DFT results

crystal & symmetry & theory & remark & heat of formation [eV per atom] \\
\hline
Sn$_{2}$SeTe & No. 59 & vdW-DF3-opt1 & doubtful: it includes the strain energy of another functional's geometry & -0.38 \\